Relaxed structures from a DFT study of these cases:
- Mo(CO)6 adsorbed on a full inhibitor layer of isopropanol (bound by iPrOH → C3H7O* + ½ H2; 5.0 per nm²) on bare TiN(100)
- the reaction Mo(CO)6 → Mo(CO)5* + CO* at a full inhibitor layer of isopropanol (bound by iPrOH → C3H7O* + ½ H2; 5.0 per nm²) on bare TiN(100)
- the reaction [C3H7O]* + Mo(CO)6 → [C3H7O]Mo(CO)5* + CO at a full inhibitor layer of isopropanol (bound by iPrOH → C3H7O* + ½ H2; 5.0 per nm²) on bare TiN(100)
- Mo(CO)6 adsorbed on a full inhibitor layer of isopropanol (bound by iPrOH → C3H7O* + ½ H2; 5.0 per nm²), less one molecule per cell, on bare TiN(100)
- the reaction [C3H7O]* + Mo(CO)6 → [C3H7O]Mo(CO)5* + CO at a full inhibitor layer of isopropanol (bound by iPrOH → C3H7O* + ½ H2; 5.0 per nm²), less one molecule per cell, on bare TiN(100)
- the reaction Mo(CO)6 → Mo(CO)5* + CO* at a full inhibitor layer of isopropanol (bound by iPrOH → C3H7O* + ½ H2; 5.0 per nm²), less one molecule per cell, on bare TiN(100)

They can include metastable forms and reference structures, such as a clean host or a free molecule. Learned potentials proposed many of the starting structures, and made any amorphous part.

A slab (C33H63MoN80O15Ti80), relaxed in r2SCAN+rVV10 with the first 80 atoms held:
272
Lattice="13.3585 0 0 0 13.3585 0 0 0 30" pbc="T T F"
N 0 0 6
N 6.679 0 6
Ti 4.676 0.668 6
Ti 11.355 0.668 6
N 2.672 1.336 6
N 9.351 1.336 6
Ti 0.668 2.004 6
Ti 7.347 2.004 6
N 5.343 2.672 6
N 12.023 2.672 6
Ti 3.34 3.34 6
Ti 10.019 3.34 6
N 1.336 4.008 6
N 8.015 4.008 6
Ti 6.011 4.676 6
Ti 12.691 4.676 6
N 4.008 5.343 6
N 10.687 5.343 6
Ti 2.004 6.011 6
Ti 8.683 6.011 6
N 0 6.679 6
N 6.679 6.679 6
Ti 4.676 7.347 6
Ti 11.355 7.347 6
N 2.672 8.015 6
N 9.351 8.015 6
Ti 0.668 8.683 6
Ti 7.347 8.683 6
N 5.343 9.351 6
N 12.023 9.351 6
Ti 3.34 10.019 6
Ti 10.019 10.019 6
N 1.336 10.687 6
N 8.015 10.687 6
Ti 6.011 11.355 6
Ti 12.691 11.355 6
N 4.008 12.023 6
N 10.687 12.023 6
Ti 2.004 12.691 6
Ti 8.683 12.691 6
Ti 0 0 8.112
Ti 6.679 0 8.112
N 4.676 0.668 8.112
N 11.355 0.668 8.112
Ti 2.672 1.336 8.112
Ti 9.351 1.336 8.112
N 0.668 2.004 8.112
N 7.347 2.004 8.112
Ti 5.343 2.672 8.112
Ti 12.023 2.672 8.112
N 3.34 3.34 8.112
N 10.019 3.34 8.112
Ti 1.336 4.008 8.112
Ti 8.015 4.008 8.112
N 6.011 4.676 8.112
N 12.691 4.676 8.112
Ti 4.008 5.343 8.112
Ti 10.687 5.343 8.112
N 2.004 6.011 8.112
N 8.683 6.011 8.112
Ti 0 6.679 8.112
Ti 6.679 6.679 8.112
N 4.676 7.347 8.112
N 11.355 7.347 8.112
Ti 2.672 8.015 8.112
Ti 9.351 8.015 8.112
N 0.668 8.683 8.112
N 7.347 8.683 8.112
Ti 5.343 9.351 8.112
Ti 12.023 9.351 8.112
N 3.34 10.019 8.112
N 10.019 10.019 8.112
Ti 1.336 10.687 8.112
Ti 8.015 10.687 8.112
N 6.011 11.355 8.112
N 12.691 11.355 8.112
Ti 4.008 12.023 8.112
Ti 10.687 12.023 8.112
N 2.004 12.691 8.112
N 8.683 12.691 8.112
Ti 4.687 0.712 10.216
Ti 11.369 0.67 10.228
N 2.673 1.334 10.229
Ti 0.677 2.006 10.237
Ti 7.354 2.017 10.23
N 12.028 2.675 10.232
Ti 3.327 3.338 10.234
Ti 10.017 3.336 10.236
N 8.019 4.014 10.233
Ti 6.014 4.669 10.236
Ti 12.7 4.675 10.237
N 4.011 5.35 10.242
Ti 2.009 6.023 10.239
Ti 8.693 6.011 10.238
N 0.004 6.679 10.232
Ti 11.357 7.335 10.234
Ti 4.688 7.372 10.232
N 9.348 8.013 10.229
Ti 0.651 8.69 10.236
Ti 7.318 8.653 10.209
Ti 3.35 9.971 10.215
Ti 10.053 9.998 10.22
N 1.342 10.685 10.235
N 8.025 10.687 10.235
Ti 5.997 11.325 10.209
Ti 12.688 11.359 10.229
N 3.999 12.024 10.239
N 10.685 12.024 10.228
Ti 1.974 12.701 10.229
Ti 8.699 12.741 10.211
N 6.678 13.357 10.229
N 13.357 0.001 10.269
N 9.357 1.346 10.263
N 5.345 2.682 10.267
N 1.339 4.011 10.268
N 10.691 5.339 10.268
N 6.679 6.669 10.268
N 2.668 8.011 10.27
N 5.345 9.35 10.268
N 12.026 9.349 10.268
Ti 6.689 0.016 12.199
Ti 2.671 1.334 12.231
Ti 12.036 2.662 12.223
Ti 8.015 4.012 12.239
Ti 4.009 5.332 12.224
Ti 0.003 6.691 12.227
Ti 9.363 8.006 12.229
Ti 1.32 10.694 12.222
Ti 8.002 10.695 12.194
Ti 4.023 12.007 12.21
Ti 10.682 12.032 12.21
N 4.681 0.65 12.322
N 11.353 0.669 12.317
N 0.67 1.992 12.335
N 7.351 2.002 12.317
N 3.336 3.346 12.331
N 10.027 3.333 12.324
N 6.007 4.659 12.333
N 12.702 4.676 12.327
N 2.011 6.015 12.33
N 8.683 6.015 12.323
N 4.674 7.346 12.313
N 11.354 7.332 12.323
N 0.65 8.695 12.329
N 7.37 8.693 12.291
N 3.334 10.031 12.324
N 10.002 10.035 12.324
N 6.023 11.381 12.316
N 12.682 11.35 12.321
N 2.016 12.684 12.34
N 8.677 12.692 12.341
Ti 5.367 9.365 12.547
Ti 9.357 1.339 12.6
Ti 5.342 2.657 12.584
Ti 1.34 4.015 12.607
Ti 10.697 5.327 12.594
Ti 6.678 6.691 12.569
Ti 2.683 8.036 12.588
Ti 11.992 9.356 12.586
Ti 0.003 13.346 12.59
O 9.322 1.349 14.431
O 5.278 2.469 14.404
O 1.267 4.013 14.427
O 10.624 5.215 14.412
O 6.575 6.698 14.374
O 2.614 8.02 14.407
H 8.959 8.627 14.364
O 11.781 9.324 14.407
O 5.488 9.469 14.352
O 13.299 13.188 14.408
H 3.013 0.704 14.455
H 8.237 3.596 14.52
H 12.175 2.699 14.597
H 0.206 6.665 14.581
H 0.986 10.604 14.612
H 4.321 5.151 14.74
H 9.245 12.046 14.706
H 10.149 7.345 14.843
H 4.401 11.916 14.757
H 8.113 5.365 14.892
H 6.913 11.653 14.945
H 5.31 0.562 15.122
C 9.692 8.298 15.116
H 2.842 2.346 15.155
C 8.499 4.403 15.223
H 3.378 10.534 15.236
H 12.254 11.633 15.217
C 3.317 1.37 15.277
C 4.833 1.532 15.349
H 0.168 1.828 15.33
H 4.936 7.479 15.257
H 0.186 8.281 15.308
H 10.291 10.344 15.329
H 7.763 0.501 15.441
C 12.885 2.699 15.436
H 10.397 3.447 15.393
C 10.003 4.465 15.439
H 13.026 4.824 15.391
H 2.454 6.248 15.388
C 0.574 7.272 15.42
C 10.76 9.355 15.377
C 0.994 11.318 15.448
H 1.892 11.929 15.408
C 13.148 12.233 15.428
C 8.856 0.631 15.544
C 0.343 3.969 15.492
C 5.68 6.703 15.463
C 2.087 7.278 15.48
C 5.446 10.201 15.537
C 4.25 11.125 15.507
H 10.614 12.795 15.547
H 5.71 4.545 15.621
C 4.988 5.359 15.588
C 9.536 12.636 15.576
H 7.595 10.227 15.752
C 6.759 10.93 15.752
H 9.088 8.125 16.009
H 7.974 4.14 16.144
H 2.924 0.894 16.179
H 12.278 2.595 16.339
H 0.149 6.821 16.32
H 5.297 9.492 16.367
H 1.023 10.707 16.353
H 4.369 5.328 16.488
H 4.079 11.617 16.466
H 9.286 12.072 16.478
H 6.956 8 16.624
C 5.266 1.959 16.745
C 6.44 7.046 16.738
H 6.761 11.474 16.7
H 12.16 0.269 16.766
C 9.134 1.383 16.838
H 6.335 2.175 16.76
H 8.657 2.359 16.843
C 1.088 4.055 16.818
H 1.81 4.871 16.813
C 10.348 5.073 16.792
C 2.558 7.871 16.802
H 3.644 7.942 16.833
C 11.348 9.177 16.771
C 12.996 12.93 16.774
H 11.428 5.207 16.887
H 9.87 6.046 16.917
H 11.691 8.152 16.919
H 2.145 8.873 16.934
H 12.193 9.851 16.922
H 0.544 0.137 17.004
H 10.21 1.525 16.967
H 1.629 3.123 17.007
H 7.18 6.276 16.966
H 4.727 2.857 17.054
H 5.062 1.161 17.464
H 10.589 9.398 17.526
H 0.385 4.217 17.639
H 10.012 4.416 17.599
H 5.755 7.122 17.586
H 2.228 7.25 17.639
H 12.83 12.197 17.567
H 8.759 0.812 17.69
O 2.844 12.808 18.453
O 12.445 2.113 18.999
C 2.462 0.226 19.201
O 3.349 3.994 19.229
C 0.07 1.921 19.546
C 2.782 3.119 19.692
Mo 1.796 1.559 20.607
C 0.838 0.012 21.555
C 3.488 1.183 21.706
C 1.151 2.859 22.063
O 0.306 12.504 22.075
O 4.431 0.969 22.314
O 0.798 3.58 22.875

A slab (C33H63MoN80O15Ti80), relaxed in r2SCAN+rVV10 with the first 80 atoms held:
272
Lattice="13.3585 0 0 0 13.3585 0 0 0 30" pbc="T T F"
N 0 0 6
N 6.679 0 6
Ti 4.676 0.668 6
Ti 11.355 0.668 6
N 2.672 1.336 6
N 9.351 1.336 6
Ti 0.668 2.004 6
Ti 7.347 2.004 6
N 5.343 2.672 6
N 12.023 2.672 6
Ti 3.34 3.34 6
Ti 10.019 3.34 6
N 1.336 4.008 6
N 8.015 4.008 6
Ti 6.011 4.676 6
Ti 12.691 4.676 6
N 4.008 5.343 6
N 10.687 5.343 6
Ti 2.004 6.011 6
Ti 8.683 6.011 6
N 0 6.679 6
N 6.679 6.679 6
Ti 4.676 7.347 6
Ti 11.355 7.347 6
N 2.672 8.015 6
N 9.351 8.015 6
Ti 0.668 8.683 6
Ti 7.347 8.683 6
N 5.343 9.351 6
N 12.023 9.351 6
Ti 3.34 10.019 6
Ti 10.019 10.019 6
N 1.336 10.687 6
N 8.015 10.687 6
Ti 6.011 11.355 6
Ti 12.691 11.355 6
N 4.008 12.023 6
N 10.687 12.023 6
Ti 2.004 12.691 6
Ti 8.683 12.691 6
Ti 0 0 8.112
Ti 6.679 0 8.112
N 4.676 0.668 8.112
N 11.355 0.668 8.112
Ti 2.672 1.336 8.112
Ti 9.351 1.336 8.112
N 0.668 2.004 8.112
N 7.347 2.004 8.112
Ti 5.343 2.672 8.112
Ti 12.023 2.672 8.112
N 3.34 3.34 8.112
N 10.019 3.34 8.112
Ti 1.336 4.008 8.112
Ti 8.015 4.008 8.112
N 6.011 4.676 8.112
N 12.691 4.676 8.112
Ti 4.008 5.343 8.112
Ti 10.687 5.343 8.112
N 2.004 6.011 8.112
N 8.683 6.011 8.112
Ti 0 6.679 8.112
Ti 6.679 6.679 8.112
N 4.676 7.347 8.112
N 11.355 7.347 8.112
Ti 2.672 8.015 8.112
Ti 9.351 8.015 8.112
N 0.668 8.683 8.112
N 7.347 8.683 8.112
Ti 5.343 9.351 8.112
Ti 12.023 9.351 8.112
N 3.34 10.019 8.112
N 10.019 10.019 8.112
Ti 1.336 10.687 8.112
Ti 8.015 10.687 8.112
N 6.011 11.355 8.112
N 12.691 11.355 8.112
Ti 4.008 12.023 8.112
Ti 10.687 12.023 8.112
N 2.004 12.691 8.112
N 8.683 12.691 8.112
Ti 4.692 0.709 10.204
Ti 11.37 0.659 10.232
N 2.674 1.336 10.226
Ti 0.673 2.008 10.224
Ti 7.351 2.019 10.228
N 12.026 2.674 10.235
Ti 3.34 3.346 10.225
Ti 10.015 3.338 10.233
N 8.018 4.015 10.23
Ti 6.012 4.677 10.241
Ti 12.695 4.685 10.228
N 4.011 5.352 10.237
Ti 2.01 6.022 10.239
Ti 8.686 6.014 10.242
N 0.002 6.681 10.235
Ti 11.354 7.338 10.238
Ti 4.684 7.368 10.245
N 9.343 8.017 10.233
Ti 0.648 8.684 10.239
Ti 7.312 8.659 10.229
Ti 3.352 9.967 10.212
Ti 10.046 10.007 10.237
N 1.339 10.682 10.233
N 8.024 10.686 10.235
Ti 6.007 11.323 10.208
Ti 12.681 11.36 10.236
N 3.999 12.022 10.235
N 10.684 12.023 10.23
Ti 1.966 12.698 10.211
Ti 8.702 12.731 10.222
N 6.682 13.357 10.223
N 13.356 0.001 10.266
N 9.358 1.344 10.266
N 5.348 2.681 10.263
N 1.339 4.01 10.267
N 10.686 5.342 10.268
N 6.676 6.674 10.275
N 2.666 8.01 10.274
N 5.342 9.349 10.272
N 12.022 9.351 10.27
Ti 6.686 0.015 12.194
Ti 2.679 1.339 12.207
Ti 12.03 2.663 12.215
Ti 8.014 4.019 12.236
Ti 4.017 5.32 12.238
Ti 13.352 6.685 12.244
Ti 9.362 8 12.232
Ti 1.327 10.687 12.213
Ti 7.993 10.701 12.216
Ti 4.017 12.021 12.195
Ti 10.691 12.039 12.232
N 4.67 0.653 12.313
N 11.371 0.67 12.329
N 0.673 1.992 12.325
N 7.352 2.001 12.318
N 3.36 3.329 12.32
N 10.029 3.332 12.319
N 6.013 4.664 12.32
N 12.694 4.67 12.312
N 2.006 6.004 12.302
N 8.673 6.018 12.335
N 11.35 7.336 12.333
N 4.661 7.355 12.323
N 0.646 8.698 12.323
N 7.356 8.689 12.324
N 3.326 10.03 12.332
N 10.004 10.03 12.338
N 6.012 11.389 12.302
N 12.694 11.356 12.334
N 2.022 12.69 12.309
N 8.673 12.691 12.341
Ti 9.353 1.334 12.58
Ti 5.35 2.641 12.579
Ti 1.344 4.004 12.557
Ti 10.701 5.323 12.585
Ti 6.662 6.696 12.602
Ti 2.659 8.016 12.612
Ti 5.338 9.38 12.559
Ti 11.992 9.365 12.594
Ti 0.035 13.351 12.595
O 9.356 1.301 14.416
O 5.424 2.506 14.411
H 8.333 3.54 14.427
O 1.383 3.998 14.351
O 10.647 5.201 14.405
H 3.727 5.735 14.423
O 6.473 6.653 14.42
O 2.479 7.929 14.412
H 9.104 8.374 14.407
O 11.817 9.337 14.426
O 5.464 9.556 14.374
O 0.145 13.216 14.426
H 0.565 6 14.491
H 8.163 10.282 14.452
H 10.004 12.007 14.512
H 2.034 10.998 14.595
H 5.681 13.165 14.598
H 13.138 7.632 14.739
H 5.043 4.549 14.819
H 7.052 11.637 14.843
H 8.107 5.252 14.983
H 10.344 7.214 15.001
H 11.344 13.109 14.966
H 1.955 1.468 15.063
C 4.506 5.438 15.143
H 2.541 12.609 15.133
H 7.117 1.755 15.24
C 8.557 4.285 15.204
C 0.43 6.859 15.155
C 9.832 8.153 15.204
C 7.45 10.686 15.186
H 12.976 2.162 15.271
H 10.497 3.408 15.347
H 10.249 10.232 15.348
H 13.108 11.417 15.299
C 10.39 12.688 15.282
H 3.292 2.617 15.355
C 10.056 4.409 15.413
C 5.463 6.591 15.412
H 4.899 7.53 15.362
C 10.81 9.298 15.413
C 1.873 11.774 15.353
C 0.431 12.271 15.439
C 5.501 0.366 15.521
C 9.387 0.44 15.523
C 6.04 1.786 15.452
C 1.781 7.449 15.538
C 6.34 9.679 15.457
H 8.385 0 15.645
C 1.319 3.432 15.627
H 6.822 8.706 15.609
H 4.42 0.383 15.679
C 2.312 2.287 15.698
H 12.584 3.849 15.697
C 13.246 3.011 15.908
H 3.947 5.17 16.042
H 13.282 6.458 16.038
H 2.392 6.656 15.989
H 8.084 3.883 16.101
H 9.202 8.021 16.088
H 8.044 10.863 16.087
H 0.95 9.332 16.152
H 10.549 12.09 16.182
H 1.612 4.214 16.346
H 2.18 11.33 16.3
H 5.962 13.179 16.346
H 5.011 10.99 16.539
C 1.62 8.569 16.551
H 10.727 1.638 16.727
H 2.4 1.901 16.718
H 6.088 3.526 16.748
C 5.543 10.05 16.699
C 9.724 1.211 16.792
C 5.814 2.475 16.792
C 10.351 5.001 16.787
C 6.098 6.452 16.792
H 2.586 9.025 16.77
C 11.438 9.221 16.797
C 0.181 12.89 16.81
H 11.407 5.26 16.881
H 6.624 5.503 16.888
H 11.953 8.268 16.936
H 4.806 9.275 16.912
H 12.161 10.026 16.936
H 12.544 13.328 16.876
H 0.91 0.317 17.008
H 9.012 2.022 16.95
H 13.114 2.708 16.951
H 9.76 5.903 16.956
H 6.816 7.252 16.981
H 4.762 2.414 17.078
H 1.192 8.184 17.48
H 6.411 1.989 17.569
H 10.103 4.278 17.568
H 5.325 6.497 17.563
H 10.667 9.312 17.566
H 6.194 10.157 17.571
H 0.278 12.127 17.587
H 9.688 0.547 17.659
O 3.582 12.973 18.181
O 3.171 4.361 18.472
C 3.28 0.427 18.926
C 3.021 3.424 19.11
O 13.04 1.605 19.497
C 0.781 1.676 19.797
Mo 2.757 1.81 20.353
C 4.74 1.947 20.87
O 5.849 2.022 21.134
C 2.499 0.26 21.675
C 2.256 3.121 21.853
O 2.353 12.763 22.417
O 1.978 3.841 22.693

A slab (C30H56MoN80O14Ti80), relaxed in r2SCAN+rVV10 with the first 80 atoms held:
261
Lattice="13.3585 0 0 0 13.3585 0 0 0 30" pbc="T T F"
N 0 0 6
N 6.679 0 6
Ti 4.676 0.668 6
Ti 11.355 0.668 6
N 2.672 1.336 6
N 9.351 1.336 6
Ti 0.668 2.004 6
Ti 7.347 2.004 6
N 5.343 2.672 6
N 12.023 2.672 6
Ti 3.34 3.34 6
Ti 10.019 3.34 6
N 1.336 4.008 6
N 8.015 4.008 6
Ti 6.011 4.676 6
Ti 12.691 4.676 6
N 4.008 5.343 6
N 10.687 5.343 6
Ti 2.004 6.011 6
Ti 8.683 6.011 6
N 0 6.679 6
N 6.679 6.679 6
Ti 4.676 7.347 6
Ti 11.355 7.347 6
N 2.672 8.015 6
N 9.351 8.015 6
Ti 0.668 8.683 6
Ti 7.347 8.683 6
N 5.343 9.351 6
N 12.023 9.351 6
Ti 3.34 10.019 6
Ti 10.019 10.019 6
N 1.336 10.687 6
N 8.015 10.687 6
Ti 6.011 11.355 6
Ti 12.691 11.355 6
N 4.008 12.023 6
N 10.687 12.023 6
Ti 2.004 12.691 6
Ti 8.683 12.691 6
Ti 0 0 8.112
Ti 6.679 0 8.112
N 4.676 0.668 8.112
N 11.355 0.668 8.112
Ti 2.672 1.336 8.112
Ti 9.351 1.336 8.112
N 0.668 2.004 8.112
N 7.347 2.004 8.112
Ti 5.343 2.672 8.112
Ti 12.023 2.672 8.112
N 3.34 3.34 8.112
N 10.019 3.34 8.112
Ti 1.336 4.008 8.112
Ti 8.015 4.008 8.112
N 6.011 4.676 8.112
N 12.691 4.676 8.112
Ti 4.008 5.343 8.112
Ti 10.687 5.343 8.112
N 2.004 6.011 8.112
N 8.683 6.011 8.112
Ti 0 6.679 8.112
Ti 6.679 6.679 8.112
N 4.676 7.347 8.112
N 11.355 7.347 8.112
Ti 2.672 8.015 8.112
Ti 9.351 8.015 8.112
N 0.668 8.683 8.112
N 7.347 8.683 8.112
Ti 5.343 9.351 8.112
Ti 12.023 9.351 8.112
N 3.34 10.019 8.112
N 10.019 10.019 8.112
Ti 1.336 10.687 8.112
Ti 8.015 10.687 8.112
N 6.011 11.355 8.112
N 12.691 11.355 8.112
Ti 4.008 12.023 8.112
Ti 10.687 12.023 8.112
N 2.004 12.691 8.112
N 8.683 12.691 8.112
Ti 4.684 0.701 10.222
Ti 11.343 0.671 10.226
N 2.674 1.332 10.233
Ti 0.686 2.028 10.225
Ti 7.356 2.015 10.233
N 12.028 2.672 10.232
Ti 3.347 3.342 10.23
Ti 10.016 3.34 10.233
N 8.019 4.014 10.231
Ti 6.015 4.677 10.239
Ti 12.688 4.681 10.219
N 4.014 5.352 10.235
Ti 2.01 6.012 10.235
Ti 8.687 6.013 10.237
N 0.002 6.681 10.224
Ti 11.353 7.34 10.227
Ti 4.685 7.371 10.241
N 9.342 8.018 10.23
Ti 0.661 8.69 10.232
Ti 7.312 8.662 10.224
Ti 3.34 9.982 10.242
Ti 10.038 10.009 10.221
N 1.342 10.684 10.235
N 8.015 10.69 10.235
Ti 5.983 11.33 10.222
Ti 12.692 11.337 10.23
N 10.687 12.024 10.228
Ti 8.692 12.731 10.219
N 6.676 13.357 10.231
N 0 0.001 10.253
N 9.353 1.345 10.263
N 5.351 2.678 10.266
N 1.341 4.014 10.261
N 10.686 5.343 10.263
N 6.678 6.675 10.272
N 2.669 8.007 10.269
N 12.019 9.347 10.262
N 5.339 9.351 10.274
N 4 12.021 10.251
Ti 2.003 12.673 10.254
Ti 6.688 0.016 12.207
Ti 2.682 1.357 12.226
Ti 12.025 2.668 12.212
Ti 8.024 4.017 12.234
Ti 4.023 5.316 12.231
Ti 13.348 6.691 12.227
Ti 9.36 8.002 12.225
Ti 7.998 10.703 12.216
Ti 10.689 12.036 12.215
N 4.678 0.664 12.329
N 11.364 0.672 12.334
N 0.671 2.009 12.332
N 7.362 2.002 12.325
N 3.36 3.339 12.332
N 10.031 3.334 12.326
N 6.019 4.668 12.318
N 12.692 4.674 12.297
N 2.005 6.001 12.294
N 8.681 6.017 12.332
N 4.671 7.348 12.324
N 11.346 7.335 12.32
N 0.637 8.665 12.293
N 7.361 8.692 12.316
N 3.333 9.997 12.331
N 9.996 10.033 12.319
Ti 1.299 10.65 12.284
N 6.018 11.387 12.307
N 12.671 11.36 12.324
Ti 3.99 12.026 12.286
Ti 0.03 13.355 12.289
N 2.005 12.701 12.35
N 8.68 12.694 12.357
Ti 9.37 1.323 12.615
Ti 5.369 2.649 12.594
Ti 1.325 4.017 12.563
Ti 10.707 5.336 12.581
Ti 6.677 6.694 12.593
Ti 2.668 7.991 12.607
Ti 5.341 9.376 12.564
Ti 11.976 9.367 12.558
O 5.487 2.56 14.417
O 1.321 4.059 14.373
O 10.715 5.249 14.401
H 3.904 5.723 14.434
H 0.111 6.168 14.377
O 6.558 6.672 14.415
O 2.472 7.822 14.405
H 9.084 8.417 14.421
O 11.788 9.383 14.381
O 5.499 9.546 14.377
O 1.174 10.417 14.42
H 8.22 10.381 14.415
O 9.413 1.287 14.452
H 8.435 3.611 14.479
O 3.771 11.994 14.6
O 0.236 13.31 14.588
H 2.146 1.55 14.684
H 10.814 12.339 14.678
H 7.011 11.648 14.826
H 5.879 13.349 14.753
H 5.188 4.564 14.924
H 13.227 7.897 14.897
H 10.352 7.305 15.037
H 3.433 2.711 15.076
H 8.224 5.309 15.053
C 0.323 6.938 15.136
C 4.641 5.458 15.205
C 9.822 8.239 15.219
C 7.476 10.721 15.15
H 7.247 2.06 15.28
H 13.001 2.253 15.254
C 8.671 4.338 15.268
H 2.219 6.038 15.348
H 10.24 10.338 15.277
C 2.493 2.287 15.421
H 10.623 3.464 15.373
C 10.172 4.464 15.439
C 5.579 6.628 15.437
C 1.815 7.05 15.392
H 4.998 7.555 15.372
C 10.795 9.397 15.376
C 6.427 9.655 15.421
C 6.179 1.999 15.511
H 6.947 8.696 15.5
C 1.249 10.71 15.541
H 8.553 13.127 15.496
H 11.547 0.261 15.644
C 9.429 0.426 15.565
C 1.451 3.374 15.583
C 3.202 12.062 15.607
C 10.693 12.95 15.58
C 0.739 13.021 15.596
C 5.803 0.546 15.691
H 4.769 0.474 16.029
C 0.083 2.883 16.03
H 13.179 6.539 16.022
H 4.05 5.239 16.097
H 9.208 8.123 16.117
H 8.061 10.922 16.053
H 12.782 3.734 16.191
H 8.219 3.935 16.173
H 1.823 4.088 16.339
H 6.444 0.07 16.437
H 2.666 1.754 16.353
H 10.709 12.273 16.438
H 6.162 3.791 16.749
C 11.451 9.369 16.748
C 5.704 9.953 16.727
H 5.312 10.972 16.727
C 5.872 2.746 16.802
C 10.495 5.077 16.797
C 6.245 6.542 16.807
C 2.1 7.632 16.767
H 12.23 10.129 16.8
C 9.364 1.214 16.868
H 8.493 1.864 16.907
H 11.552 5.334 16.87
H 6.812 5.62 16.917
H 3.172 7.782 16.904
H 11.909 8.396 16.939
H 1.597 8.593 16.893
H 4.87 9.265 16.861
H 10.26 1.831 16.975
H 0.149 2.304 16.956
H 4.804 2.701 17.021
H 9.91 5.983 16.962
H 6.933 7.373 16.965
Mo 1.749 12.022 17.043
H 1.743 6.955 17.548
H 10.717 9.567 17.534
H 6.402 2.282 17.637
H 10.257 4.367 17.593
H 5.487 6.577 17.594
H 6.38 9.849 17.579
H 9.32 0.528 17.718
C 2.437 0.212 18.185
C 2.715 10.708 18.31
C 0.093 11.918 18.263
O 2.839 1.073 18.829
O 12.532 11.903 18.945
O 3.223 9.985 19.036
